## BaMgBiF (space group P4/nmm), S substituting for F, 1 in 8
r²SCAN results
remark: doubtful
net μ_spin per cell: 1 μ_B

## monoclinic C2Hf2N3Nb3 (space group C2/m), (100) surface, 9.2 Å film
r2SCAN+SOC results
electron work function: 4.48 eV

## cubic BiCsNa2 (space group Fm-3m), (110) surface, 11.5 Å film
SevenNet-l3i5 (machine-learned potential) results
remark: doubtful: the cells may differ in a second way, such as a distortion that only some of them made, so their differences needn't come from the stated change
surface formation energy: -0.09 J/m^2

## BaPdO3 (space group P63mc)
r2SCAN+D3(BJ) results
atomic volume: 14.8 A^3/atom

## tetragonal AlAu4Ti3 (space group I4/mmm)
HSE results
remark: doubtful: the cells may be in different spin or electronic states, so their differences needn't come from the stated change
magnetization M: 0.25 μB per atom

## Mg2AlGaTe2Se3 (space group C2/m)
r2SCAN+D3(BJ) results
ΔEf: -0.87 eV atom⁻¹

## rhombohedral As3B5PSb (space group R3m)
GGA-PBEsol results
ΔEf: 0.03 eV atom⁻¹

## trigonal Ca2I6Mn (space group P-31m), two-dimensional crystal, 1 layer
HSEsol results
highest spin moment of any atom: 4.712 μ_B

## trigonal C2MoSiTi2 (space group P3m1)
r²SCAN results
lattice parameter a: 3.059 Å
unit-cell edge length c: 17.68 Å

## tetragonal BaCoFeP2 (space group I-4m2), neutral Co-on-Fe antisite defect (Co(Fe)), 25-atom cell
rev-vdW-DF2 results
density of states N(E) averaged over approximately EF ± 0.4 eV: 0.643 states/eV per atom

## γ-indium monoselenide (space group R3m), Mn substitutional on In (Mn(In)) (site 2 of 2), 1 in 14
rVV10 results
remark: doubtful: the moment doesn't fit the electron count, so bands are partly filled on this k-mesh
net μ_spin per cell: 4.25 μ_B
highest spin moment of any atom: 3.907 μ_B

## CaZr5N6, (010) film, about 15 Å thick ({110} on the underlying cubic axes), with O for the outermost N
GGA-PBEsol results
average distance from each atom to its closest neighbor: 2.230 Å
height difference Δz between the highest and lowest atoms: 12.80 Å
distance from a substituted site to the nearest host atom in the film: 2.194 Å